Calculated properties

| formula | space group | system | theory | remark | result | experimental value |
|---|---|---|---|---|---|---|
| Ni5IrTe4 | Pm | - | r2SCAN | - | density 9.26 g/cm³; E_compound − E_competing phases 90 meV/atom; atomisation energy per atom 4.04 eV per atom; electronic density of states at the Fermi level N(EF) 0.72 per eV per atom | - |
| Ca7Mg2Sb2Te6 | R-3m | - | r2SCAN+rVV10 | - | average volume per atom 31.4 Å³ per atom | - |
| AlFe3Te2 | P6_3/mmc | - | r2SCAN | - | bulk elastic modulus 29 GPa | - |
| HfCs6TeF8 | Fm-3m | - | r2SCAN+rVV10 | - | bulk elastic modulus 24 GPa | - |
| CoCa2Si | P4/nmm | - | the RPA on formation and cohesion (on r2SCAN's orbitals) | from ferromagnetic hcp Co | compound formation energy from RPA total energies -0.31 eV per atom | - |
| Hf6ScN9 | C2/m | He interstitial | r2SCAN | - | binding energy of a single interstitial He atom -2.45 eV; volume occupied by a single inserted He atom 8.7 Å³; M_tot(host cell + one He atom) − M_tot(host cell) 0.00 μ_B | - |
| TaZr8Hf11Zn19N40 | Cm | - | r2SCAN | - | computed VBM–CBM gap 0.00 eV | - |
| CrNiO4 | Cmcm | - | r2SCAN+U+rVV10 | - | G-modulus 56 GPa; tensile modulus 138 GPa | - |
| Bi2WO6 | P212121 | (001) surface | r2SCAN | perhaps lowered by a distortion | surface energy per unit area 0.40 J m⁻² | - |
| Ta12ScAs8S8 | R3m | - | r2SCAN | - | heat of formation -1.00 eV per atom | - |
| CdIn2Zr2S8 | Imm2 | - | r2SCAN+rVV10 | - | net magnetic moment μ 0.00 μB/atom | - |
| V2Cd2O7 | C2/m | - | r2SCAN | - | electron self-trapping energy 0.26 eV; self-trapped electron level depth 0.83 eV | - |
| Ca2PtO2H2S2 | C2/m | - | r2SCAN | - | G-modulus 16 GPa; tensile modulus 43 GPa | - |
| ZnSr2O3 | Immm | - | PBEsol | - | heat of formation -2.29 eV per atom | - |
| MnP-type RhAs | - | - | HSE06 | - | density 9.67 g/cm³; E_compound − E_competing phases 22 meV/atom | density 9.72 g/cm³ (cherepanovite) |
| NbKN2 | Pbca | - | HSE06 | - | computed VBM–CBM gap 3.19 eV | - |